r²SCAN+rVV10 predicts that a shorted capacitor of polar (Pca21) Hf0.5Zr0.5O2 (111) between Ru(0001) electrodes (6 cation planes thick, ordered alloy, at -2% biaxial strain, hcp Ru strained to fit the film, abrupt single-domain model, polarization counted from cubic fluorite, at the interface that the polarization points toward) (remark: not checked against measurements) has a Hf(film)–Ru(electrode) contacts per unit interface area of 13.8 per nm², a shortest Hf(film)–Ru(electrode) distance of 2.98 Å and an avg. contact length, film Hf to electrode Ru of 3.30 Å.